According to DD-r²SCAN, interstitial N in 4H-SiC (P63mc) (net spin 1 μB at charge 0 and 0 μB at charge -1, in a metastable form at charge 0) (remark: the carrier changes its orbital on the way; such barriers missed their lab check, and real ones can be far lower) has a Marcus capture barrier (electron capture at charge 0) of 0.00 eV. At the harmonic transition-state theory on optB88-vdW//rev-vdW-DF2 level, AlBr2Cl* -> AlBrCl* + Br* on γ-TiAl(110) with Al termination (remark: the same calculation in rev-vdW-DF2 missed its lab check on barriers) shows a log10 of the forward rate constant in s⁻¹ (200 °C) of 11.3, a log10 of the forward rate constant in s⁻¹ (300 °C) of 11.5, a log10 of the forward rate constant in s⁻¹ (400 °C) of 11.7, a log10 of the backward rate constant in s⁻¹ (300 °C, per site at unit coverages) of 11.7 and a log10 of the reaction probability per collision from the gas (300 °C) of 0.0. According to rev-vdW-DF2, the reaction CH2C* → CH2* + C* on Si-terminated hexagonal MoSi2(10-11) (remark: not checked against measurements) has a reaction energy (each species adsorbed separately) of 0.04 eV. At the ωB97M-V/C-PCM//B3LYP-D4 level, the aqueous-phase reaction of HF2⁻ with SiH2F-SiH3 (Si cluster model) that breaks the Si-Si bond (3 additional explicit water molecules, 1 M etchant, associative mechanism) (remark: this method missed its lab check; no saddle was found, so a constrained structure stands in for it) shows a Gibbs energy of the first transition state relative to the separated reactants (Si-F forms, 25 °C) of 35.0 kJ/mol. At the ωB97X-D3(BJ) level, gaseous Mn(CO)2 (name: dicarbonylmanganese) shows a Hirshfeld charge on the Mn atom of 0.19 e, a Hirshfeld charge on each carbonyl ligand of -0.09 e, a Hirshfeld spin population on the Mn atom of 3.24 and a Hirshfeld spin population on each carbonyl ligand of -0.12. According to CCSD(T)//ωB97X-D3(BJ), the dissociation of Al(CF3)Cl2 into Al(CF3)Cl and Cl in the gas phase (remark: not checked against measurements) has a bond dissociation energy at 0 K of 5.01 eV. At the DFT (r2SCAN) level, an In atom (with a share of the trapped electrons; neighbours O at 2.10, 2.33 and 2.34 Å; nearest metal Zn at 3.21 Å; 2.38 Å from the defect) at interstitial H (charge -1; as a hydroxyl; nearest metals In at 2.4 Å, Zn at 2.5 Å, In at 2.6 Å, Zn at 2.6 Å and Ga at 3.5 Å) in a-InGaZnO (In:Ga:Zn = 1:1:4) (remark: not checked against measurements; a learned potential made the glass; it may ionize in a larger cell; metals trap two of the electrons, and in HSE06 such forms are almost never as stable as charge +1; without the cell's charged background, about 0.2 eV higher per unit of positive charge; with the core hole its sign may differ) shows an initial-state In 1s binding-energy shift (relative to its element's mean in the defect-free film) of 0.06 eV and an initial-state In 1s binding-energy shift (relative to the same atom without the defect) of -0.32 eV. According to hybrid DFT (HSE06), Sn_Hf in monoclinic HfO2 (total spin moment of 0 μB in the 0 charge state and 1 μB in the -1 charge state) (remark: one charge is never the lowest (negative U); the host also self-traps holes; such values missed their lab check) has an emission width at 0 K (hole capture at charge -1) of 0.63 eV. According to RPBE//rev-vdW-DF2, CH3CH2CH2CH_ads → CH3CH2CH2C_ads + H_ads on aluminum-terminated RuAl(100) (remark: not checked against measurements) has a reaction energy (each species adsorbed separately) of 0.88 eV. At the LC-ωPBE-D3(BJ)/SMD//B3LYP-D4 level, the aqueous cleavage of the Si-H bond of Si-H at a corner of a ten-atom cage cut from silicon and capped with H, as on a (111) face (a cluster model of silicon) by F⁻ (3 additional explicit water molecules, 1 M etchant, associative mechanism) (remark: this method missed its lab check) shows a Gibbs energy of the product complex relative to the separated reactants (25 °C) of 19.0 kJ/mol. According to r²SCAN-D4//ωB97X-D3(BJ), the gas-phase dissociative ionization e⁻ + CHCl=CHCl → CHCl⁺ + CHCl + 2 e⁻ (parent molecule: (Z)-1,2-dichloroethylene) (remark: a ground state's spin is unsure) has a thermochemical threshold energy at 0 K of 15.52 eV. According to RPBE//rev-vdW-DF2, the dissociation of adsorbed CH3N(C)CH3 into adsorbed CH3N(C)CH2 and H on Cu(111) (remark: not checked against measurements) has a reaction energy (each species adsorbed separately) of 1.23 eV. At the r²SCAN+rVV10 level, the reaction O-H* + Ru(EtCp)(NC4H4) → O-Ru(NC4H4)* + EtCpH (Ru(EtCp)(NC4H4) = (ethylcyclopentadienyl)(pyrrolyl)ruthenium) on methyl-terminated amorphous SiO2 with residual OH (2.8 Si-CH3 and 1.4 OH per nm²), a model of SiOCH (1.45 nm² supercell) (remark: one patch of a glass that a learned potential made; the slab may have a lower form) shows a length of the new Ru-O bond in the product of 1.91 Å. According to hybrid DFT (HSE06), Ca2Pd2Ag (Immm) (r2SCAN-optimized geometry with lattice parameters a < b < c) has a ballistic conductance per area (across the (001) plane) of 0.374 ×10¹⁵ S/m², a ballistic conductance per area (across the (100) plane) of 0.453 ×10¹⁵ S/m², a ballistic conductance per area (across the (010) plane) of 0.469 ×10¹⁵ S/m², a ballistic conductance per area (across the (110) plane) of 0.470 ×10¹⁵ S/m², a ballistic conductance per area (across the (101) plane) of 0.467 ×10¹⁵ S/m² and a ballistic conductance per area (across the (011) plane) of 0.450 ×10¹⁵ S/m². According to harmonic transition-state theory on optB88-vdW//rev-vdW-DF2, the step in which adsorbed CH2CHCH and adsorbed O react to give adsorbed CHCHCH and adsorbed OH on Ni(111) (remark: the same calculation in rev-vdW-DF2 missed its lab check on barriers) has a log10 of the forward rate constant in s⁻¹ (200 °C, per site at unit coverages) of 1.2, a log10 of the forward rate constant in s⁻¹ (300 °C, per site at unit coverages) of 3.3, a log10 of the forward rate constant in s⁻¹ (400 °C, per site at unit coverages) of 4.8 and a log10 of the backward rate constant in s⁻¹ (300 °C, per site at unit coverages) of 3.6. At the r²SCAN+rVV10//rev-vdW-DF2 level, dissociative splitting of H2(ads) to 2 H(ads) over Si-terminated Mo3Si (110) (remark: the same calculation in rev-vdW-DF2 missed its lab check) shows an activation barrier from the adsorbed reactant of 0.26 eV and an energy of the transition state relative to the gas-phase reactant of -0.19 eV. According to DFT (r2SCAN), NiAl (Pm-3m) (under uniaxial tension along [111], all other stress components relaxed) (remark: past the first instability in r2SCAN) has a true tensile stress (at 30% tensile strain) of 25.4 GPa. At the harmonic transition-state theory on r²SCAN+rVV10//rev-vdW-DF2 level, the reaction HCHO* → CH2* + O* on Co/Si-terminated CoSi(100) (remark: the same calculation in rev-vdW-DF2 missed its lab check on barriers; the energy of spin polarization is rev-vdW-DF2's; the slab's lower magnetic state isn't used) shows a log10 of the forward rate constant in s⁻¹ (200 °C) of 5.8, a log10 of the forward rate constant in s⁻¹ (300 °C) of 7.1, a log10 of the forward rate constant in s⁻¹ (400 °C) of 8.0, a log10 of the backward rate constant in s⁻¹ (300 °C, per site at unit coverages) of 2.9 and a log10 of the reaction probability per collision from the gas (300 °C) of 0.0. At the scalar-relativistic CCSD(T) level, an isolated pair of neutral Ca and Pb atoms (lowest electronic state found, head-on collision, by centre-of-mass energy) (remark: not checked against measurements; lacks spin-orbit coupling, which matters here) shows a distance of closest approach (at 1 eV) of 2.351 Å, a distance of closest approach (at 3 eV) of 2.161 Å, a distance of closest approach (at 10 eV) of 1.826 Å, a distance of closest approach (at 30 eV) of 1.508 Å and a distance of closest approach (at 100 eV) of 1.174 Å. According to hybrid DFT (HSE06), BaNi12B6 (R-3m) (at the r2SCAN equilibrium geometry) has a ballistic conductance per area (across the (0001) plane) of 0.373 ×10¹⁵ S/m², a ballistic conductance per area (across the (10-10) plane) of 0.458 ×10¹⁵ S/m², a ballistic conductance per area (across the (11-20) plane) of 0.452 ×10¹⁵ S/m² and a ballistic conductance per area (across the (10-11) plane) of 0.411 ×10¹⁵ S/m². According to DD-r²SCAN, C on Si's site next to interstitial H in beta-Si3N4 (P63/m) (net spin 1 μB at charge -2 and 0 μB at charge -3, in a metastable form at charge -3) (remark: it has rearranged away from the named sites; one charge is never the lowest (negative U); such values missed their lab check) has an emission width at 0 K (hole capture at charge -3) of 0.80 eV. At the hybrid DFT (HSE06) level, Au_Ga in wurtzite GaN (P63mc) (total spin moment of 3 μB in the +1 charge state and 2 μB in the 0 charge state) (remark: such values missed their lab check) shows an emission width at 0 K (electron capture at charge +1) of 0.31 eV. At the B2GP-PLYP-D3(BJ)//ωB97X-D3(BJ) level, the polar dissociation of an isolated SbClBr molecule to SbBr⁺ and Cl⁻ by electron impact (remark: not checked against measurements) shows a thermochemical threshold energy at 0 K of 7.81 eV. At the RPBE + transition-state theory with r²SCAN vibrations level, a single calcium atom adsorbed on the Al-terminated (112) facet of I4/mmm-structured Al4Ca (most stable bulk-truncated termination) (remark: the same calculation in r2SCAN missed its lab check on pure metals' adatoms) shows a log10 of the defect's own diffusion coefficient in cm²/s at 300 °C (along [-110]) of -7.5, a log10 of the surface mass-transport diffusivity δD in cm³/s at 100 °C (along [-110], stoichiometric crystal) of -30.5, a log10 of the surface mass-transport diffusivity δD in cm³/s at 300 °C (along [-110], stoichiometric crystal) of -22.7 and a log10 of the surface mass-transport diffusivity δD in cm³/s at 400 °C (along [-110], stoichiometric crystal) of -20.5.